Calculated properties

## (111)-oriented germanium in which every top surface atom carries one H atom, etch step (*Ge)3GeCl + HCl(g) → (*Ge)2GeCl2 + *GeH (HCl breaking the Ge-Ge back bond), periodic slab with a lateral area of 1.25 nm²
transition-state theory on RPBE//r²SCAN+rVV10 results
remark: r2SCAN+rVV10 missed its lab check on barriers
log10 of the rate of crossing the barrier in s⁻¹ (from the gas at 1 Torr, per free site, 25 °C): -35.7
log10 of the rate of crossing the barrier in s⁻¹ (from the gas at 1 Torr, per free site, 250 °C): -19.1
log10 of the rate of crossing the barrier in s⁻¹ (from the gas at 1 Torr, per free site, 600 °C): -10.1

## α-cristobalite SiO2(101) with 4.9 Q3 silanols (single Si-OH) per nm², reaction O-WCl4* + H2S → O-WCl3(SH)* + HCl (co-reactant's ligand exchange; following O-H* + WCl5 → O-WCl4* + HCl; the grafted W is bonded to one O and one OH of the surface), 1.63 nm² slab cell
transition-state theory on HSE06-D3(BJ)//r²SCAN+rVV10 with a ωB97M-V cluster correction results
remark: r2SCAN+rVV10 missed its lab check on barriers; the products lie above the transition state; the saddle may be that of another motion
log10 of the rate of crossing the barrier in s⁻¹ (from the gas at 1 Torr, per free site, 100 °C): 2.3
log10 of the rate of crossing the barrier in s⁻¹ (from the gas at 1 Torr, per free site, 200 °C): 2.4
log10 of the rate of crossing the barrier in s⁻¹ (from the gas at 1 Torr, per free site, 300 °C): 2.4
log10 of the rate of crossing the barrier in s⁻¹ (from the gas at 1 Torr, per free site, 400 °C): 2.5
log10 of the rate constant of crossing the barrier in s⁻¹ (from the adsorbed state, 100 °C): 3.0
log10 of the rate constant of crossing the barrier in s⁻¹ (from the adsorbed state, 200 °C): 5.2

## fluorinated α-Al2O3(0001), with 15.3 F per nm², ligand transfer F* + SiH2Cl2 → Cl* + SiH2FCl, which hands Cl to a top Al atom (originally bonded to 3 O and 3 F), 1.37 nm² cell
transition-state theory on rev-vdW-DF2//r²SCAN+rVV10 results
remark: r2SCAN+rVV10 missed its lab check on barriers; a surface atom is also pulled from its site
log10 of the rate of crossing the barrier in s⁻¹ (from the gas at 1 Torr, per free site, 150 °C): -32.0
log10 of the rate of crossing the barrier in s⁻¹ (from the gas at 1 Torr, per free site, 250 °C): -25.6
log10 of the rate of crossing the barrier in s⁻¹ (from the gas at 1 Torr, per free site, 350 °C): -21.2
log10 of the rate constant of crossing the barrier in s⁻¹ (from the adsorbed state, 150 °C): -23.4
log10 of the rate constant of crossing the barrier in s⁻¹ (from the adsorbed state, 250 °C): -16.6
log10 of the rate constant of crossing the barrier in s⁻¹ (from the adsorbed state, 350 °C): -12.0

## clean (10-10) face of AlN, reaction SiH4(g) → SiH3* + H* (dissociative adsorption; SiH3 goes to the Al atom and H to the N atom) at two top atoms that face each other across a trough (bare Al and bare N), 1.23 nm² slab cell
transition-state theory on RPBE//r²SCAN+rVV10 results
remark: r2SCAN+rVV10 missed its lab check on barriers
log10 of the rate of crossing the barrier in s⁻¹ (from the gas at 1 Torr, per free site, 1100 °C): 1.5
log10 of the rate of crossing the barrier in s⁻¹ (from the gas at 1 Torr, per free site, 1350 °C): 1.9
log10 of the rate of crossing the barrier in s⁻¹ (from the gas at 1 Torr, per free site, 1600 °C): 2.2

## hydroxyl-covered β-Ga2O3(010) surface bearing 5.8 terminal and 5.8 bridging OH groups nm⁻², reaction O-H* + SnCl4 → O-SnCl3* + HCl (first ligand exchange), 1.37 nm² slab cell
transition-state theory on rev-vdW-DF2//r²SCAN+rVV10 results
remark: r2SCAN+rVV10 missed its lab check on barriers
log10 of the rate of crossing the barrier in s⁻¹ (from the gas at 1 Torr, per free site, 300 °C): 1.6
log10 of the rate of crossing the barrier in s⁻¹ (from the gas at 1 Torr, per free site, 400 °C): 1.3
log10 of the rate constant of crossing the barrier in s⁻¹ (from the adsorbed state, 100 °C): -3.3
log10 of the rate constant of crossing the barrier in s⁻¹ (from the adsorbed state, 200 °C): 0.0
log10 of the rate constant of crossing the barrier in s⁻¹ (from the adsorbed state, 300 °C): 2.2
log10 of the rate constant of crossing the barrier in s⁻¹ (from the adsorbed state, 400 °C): 3.7

## hydroxylated (-111) surface of monoclinic HfO2, bearing 2.3 terminal and 2.3 bridging OH groups per square nanometre, reaction Cr(CO)6 → Cr(CO)5* + CO (neutral ligand's displacement), 1.31 nm² slab cell
transition-state theory on rev-vdW-DF2//r²SCAN+rVV10 results
remark: not checked against measurements; the barrier may be largely the molecule's release from another site
log10 of the rate of crossing the barrier in s⁻¹ (from the gas at 1 Torr, per free site, 100 °C): -11.9
log10 of the rate of crossing the barrier in s⁻¹ (from the gas at 1 Torr, per free site, 200 °C): -9.0
log10 of the rate of crossing the barrier in s⁻¹ (from the gas at 1 Torr, per free site, 300 °C): -7.2
log10 of the rate of crossing the barrier in s⁻¹ (from the gas at 1 Torr, per free site, 400 °C): -5.8

## Cl/Ge(001)-(2×1), reaction AsH3(g) + Cl* → AsH2* + HCl(g) (exchange with a surface group; the two bonds swap partners) at a surface Sn atom next to Ge, 2.56 nm² slab cell
transition-state theory on ωB97M-V//r²SCAN+rVV10 with a CCSD(T) cluster correction results
remark: not checked against measurements
log10 of the rate of crossing the barrier in s⁻¹ (from the gas at 1 Torr, per free site, 300 °C): -4.1
log10 of the rate of crossing the barrier in s⁻¹ (from the gas at 1 Torr, per free site, 400 °C): -3.2
log10 of the rate of crossing the barrier in s⁻¹ (from the gas at 1 Torr, per free site, 500 °C): -2.5
log10 of the rate constant of crossing the barrier in s⁻¹ (from the adsorbed state, 300 °C): 4.5
log10 of the rate constant of crossing the barrier in s⁻¹ (from the adsorbed state, 400 °C): 5.6

## adsorbate-free α-MoO3(010), ligand transfer O* + CH3COCl → O-CO(CH3)* + Cl*, which hands Cl to a top Mo atom (originally bonded to 6 O), lateral cell area of 1.29 nm²
transition-state theory on HSE06-D3(BJ)//r²SCAN+rVV10 results
remark: not checked against measurements; the slab may be too thin
log10 of the rate of crossing the barrier in s⁻¹ (from the gas at 1 Torr, per free site, 150 °C): -13.6
log10 of the rate of crossing the barrier in s⁻¹ (from the gas at 1 Torr, per free site, 250 °C): -10.9
log10 of the rate of crossing the barrier in s⁻¹ (from the gas at 1 Torr, per free site, 350 °C): -9.0
log10 of the rate constant of crossing the barrier in s⁻¹ (from the adsorbed state, 150 °C): -5.4
log10 of the rate constant of crossing the barrier in s⁻¹ (from the adsorbed state, 250 °C): -2.1
log10 of the rate constant of crossing the barrier in s⁻¹ (from the adsorbed state, 350 °C): 0.2

## clean Si0.5Ge0.5(001)-2×1, strained to the lattice of Si (−2.0%), reaction PH3(g) → PH2* + H* (dissociative adsorption; PH2 goes to the Si atom and H to the Ge atom) at the two atoms of one dimer (bare Si and bare Ge), 2.36 nm² cell
transition-state theory on HSE06-D3(BJ)//r²SCAN+rVV10 results
remark: r2SCAN+rVV10 missed its lab check on barriers; one random arrangement of the alloy
log10 of the rate of crossing the barrier in s⁻¹ (from the gas at 1 Torr, per free site, 400 °C): 4.8
log10 of the rate of crossing the barrier in s⁻¹ (from the gas at 1 Torr, per free site, 600 °C): 4.3
log10 of the rate of crossing the barrier in s⁻¹ (from the gas at 1 Torr, per free site, 800 °C): 3.9
log10 of the rate of crossing the barrier in s⁻¹ (from the gas at 1 Torr, per free site, 1000 °C): 3.8
log10 of the rate constant of crossing the barrier in s⁻¹ (from the adsorbed state, 400 °C): 5.7
log10 of the rate constant of crossing the barrier in s⁻¹ (from the adsorbed state, 600 °C): 7.2

## amorphous Si2N2O terminated with 1.7 NH2, 3.4 OH and 3.4 NH groups per nm², etch step (*N)(*O)2Si(NH2) + HF(g) → (*N)(*O)SiF(NH2) + *OH (HF breaking the Si-O back bond, with a neighbouring group of the surface as the proton's relay), central Si with r(Si–O) = 1.63, 1.64 Å and r(Si–N) = 1.71, 1.72 Å before reaction, scissile bond 1.63 Å, A_cell = 1.18 nm²
transition-state theory on RPBE//r²SCAN+rVV10 results
remark: r2SCAN+rVV10 missed its lab check on barriers; its edge-sharing tetrahedra may be unusually reactive; one patch of a glass that a learned potential made; one site of one small amorphous model; the surface is metastable, as it has a lower form
log10 of the rate of crossing the barrier in s⁻¹ (from the gas at 1 Torr, per free site, 250 °C): -10.5
log10 of the rate of crossing the barrier in s⁻¹ (from the gas at 1 Torr, per free site, 600 °C): -5.4
log10 of the rate constant of crossing the barrier in s⁻¹ (from the adsorbed state, 25 °C): -18.5
log10 of the rate constant of crossing the barrier in s⁻¹ (from the adsorbed state, 250 °C): -4.9
log10 of the rate constant of crossing the barrier in s⁻¹ (from the adsorbed state, 600 °C): 2.4

## clean Nb(110) surface, etch step CF4(g) → CF (on 3 Nb) + 3 F (each on 3 Nb) (CF4 breaking its C-F bond), lateral cell area of 1.23 nm²
transition-state theory on r²SCAN+rVV10 results
remark: not checked against measurements
log10 of the rate of crossing the barrier in s⁻¹ (from the gas at 1 Torr, per free site, 25 °C): -8.5
log10 of the rate of crossing the barrier in s⁻¹ (from the gas at 1 Torr, per free site, 250 °C): -3.3
log10 of the rate of crossing the barrier in s⁻¹ (from the gas at 1 Torr, per free site, 600 °C): -0.3
log10 of the rate constant of crossing the barrier in s⁻¹ (from the adsorbed state, 25 °C): -1.2
log10 of the rate constant of crossing the barrier in s⁻¹ (from the adsorbed state, 250 °C): 4.8

## clean GaAs(111)A-(2×2) surface, reaction Ga(CH3)3(g) → Ga(CH3)2* + CH3* (dissociative adsorption; Ga(CH3)2 goes to the As atom and CH3 to the Ga atom) at two bonded surface atoms (bare Ga and bare As), 1.66 nm² slab cell
transition-state theory on RPBE//r²SCAN+rVV10 results
remark: r2SCAN+rVV10 missed its lab check on barriers
log10 of the rate of crossing the barrier in s⁻¹ (from the gas at 1 Torr, per free site, 400 °C): -6.1
log10 of the rate of crossing the barrier in s⁻¹ (from the gas at 1 Torr, per free site, 550 °C): -5.2
log10 of the rate of crossing the barrier in s⁻¹ (from the gas at 1 Torr, per free site, 700 °C): -4.5

## β-ZrF4(100) bearing one additional ZrF4 unit, ligand transfer F* + SOCl2 → Cl* + SOFCl, which hands Cl to the added Zr atom (originally bonded to 6 F), lateral cell area of 1.54 nm²
transition-state theory on ωB97M-V//r²SCAN+rVV10 results
remark: r2SCAN+rVV10 missed its lab check on barriers; a higher saddle may lie on the way; the barrier may be largely the molecule's release from another site
log10 of the rate of crossing the barrier in s⁻¹ (from the gas at 1 Torr, per free site, 150 °C): -3.7
log10 of the rate of crossing the barrier in s⁻¹ (from the gas at 1 Torr, per free site, 250 °C): -2.9
log10 of the rate of crossing the barrier in s⁻¹ (from the gas at 1 Torr, per free site, 350 °C): -2.3
log10 of the rate constant of crossing the barrier in s⁻¹ (from the adsorbed state, 150 °C): -3.2
log10 of the rate constant of crossing the barrier in s⁻¹ (from the adsorbed state, 250 °C): -0.1
log10 of the rate constant of crossing the barrier in s⁻¹ (from the adsorbed state, 350 °C): 2.0

## zb-ZnS(110), bare, etch step NF3(g) → F (on 1 Zn) + NF2 (on 1 S) (NF3 breaking its N-F bond), lateral cell area of 1.22 nm²
transition-state theory on rev-vdW-DF2//r²SCAN+rVV10 results
remark: not checked against measurements
log10 of the rate of crossing the barrier in s⁻¹ (from the gas at 1 Torr, per free site, 25 °C): 0.2
log10 of the rate of crossing the barrier in s⁻¹ (from the gas at 1 Torr, per free site, 250 °C): 0.8
log10 of the rate of crossing the barrier in s⁻¹ (from the gas at 1 Torr, per free site, 600 °C): 1.4
log10 of the rate constant of crossing the barrier in s⁻¹ (from the adsorbed state, 25 °C): 8.6
log10 of the rate constant of crossing the barrier in s⁻¹ (from the adsorbed state, 250 °C): 10.0